Calculated properties

formula  symmetry  method  result
P2Se3  P-3m1  rev-vdW-DF2  GH 21.62 GPa; modulus of elasticity (Hill average) 55.20 GPa; elastic stiffness coefficient c11 120.8 GPa; elastic stiffness coefficient c12 31.51 GPa; elastic stiffness coefficient c13 15.69 GPa
Ge13C  I-4m2  PET-OMAD-S (machine-learned potential)  GH 42.35 GPa; modulus of elasticity (Hill average) 106.4 GPa; elastic stiffness coefficient c11 133.9 GPa; elastic stiffness coefficient c12 31.83 GPa; elastic stiffness coefficient c13 51.70 GPa; elastic stiffness coefficient c33 115.3 GPa
ordered Sb2Se0.5Te2.5  No. 12  PET-OMat-S (machine-learned potential)  GH 12.69 GPa; modulus of elasticity (Hill average) 31.60 GPa; VRH Poisson's ratio 0.245; aggregate compressional wave velocity VP 2.542 km/s; polycrystalline shear wave velocity 1.477 km/s; ΘD (elastic) 150.1 K
GaAl5P3As3  No. 25  PET-OMAD-S (machine-learned potential)  GH 39.29 GPa; modulus of elasticity (Hill average) 100.2 GPa; VRH Poisson's ratio 0.275; empirically predicted hardness HV 5.932 GPa; aggregate compressional wave velocity VP 6.153 km/s; polycrystalline shear wave velocity 3.426 km/s
Rb2PdAsP  No. 11  PBEsol  GH 11.70 GPa; modulus of elasticity (Hill average) 29.85 GPa; highest Γ-point phonon frequency of the simulation cell 400.3 cm⁻¹; formation energy referenced to the Cmcm phases of Rb2PdP2 and Rb2PdAs2 5.935 meV/atom; VRH Poisson's ratio 0.275; aggregate compressional wave velocity VP 2.927 km/s
TlPS3  No. 71  PBEsol  GH 10.61 GPa; modulus of elasticity (Hill average) 26.63 GPa; VRH Poisson's ratio 0.255; aggregate compressional wave velocity VP 2.630 km/s; polycrystalline shear wave velocity 1.507 km/s
InAl3P2Bi2  Cmm2  PET-MAD-S 1.6 (machine-learned potential)  GH 27.11 GPa; modulus of elasticity (Hill average) 70.05 GPa; VRH Poisson's ratio 0.292; aggregate compressional wave velocity VP 4.226 km/s; polycrystalline shear wave velocity 2.290 km/s; ΘD (elastic) 253.2 K
Sc2NiZn  No. 38  SevenNet-l3i5 (machine-learned potential)  GH 15.84 GPa; modulus of elasticity (Hill average) 43.95 GPa; VRH Poisson's ratio 0.387; aggregate compressional wave velocity VP 4.237 km/s; polycrystalline shear wave velocity 1.817 km/s; ΘD (elastic) 231.1 K
MoAl5  No. 38  PET-OMAD-S (machine-learned potential)  GH 45.57 GPa; modulus of elasticity (Hill average) 120.1 GPa; VRH Poisson's ratio 0.318; aggregate compressional wave velocity VP 6.425 km/s; polycrystalline shear wave velocity 3.317 km/s; ΘD (elastic) 444.2 K
La2Ni2Sn  No. 71  PET-OMat-S (machine-learned potential)  GH 18.29 GPa; modulus of elasticity (Hill average) 50.47 GPa; VRH Poisson's ratio 0.379; aggregate compressional wave velocity VP 3.524 km/s; polycrystalline shear wave velocity 1.553 km/s; ΘD (elastic) 184.9 K
ordered NaIn0.5Ga0.5Te2  No. 121  PET-OMat-S (machine-learned potential)  GH 5.83 GPa; modulus of elasticity (Hill average) 16.14 GPa; elastic stiffness coefficient c11 28.86 GPa; elastic stiffness coefficient c12 22.66 GPa; elastic stiffness coefficient c13 16.71 GPa; elastic stiffness coefficient c33 38.87 GPa
ordered Zr0.5Hf0.5Ir3  No. 123  PET-MAD-S 1.6 (machine-learned potential)  GH 173.2 GPa; modulus of elasticity (Hill average) 420.5 GPa; elastic stiffness coefficient c11 501.6 GPa; elastic stiffness coefficient c12 75.82 GPa; elastic stiffness coefficient c13 158.9 GPa; elastic stiffness coefficient c33 415.0 GPa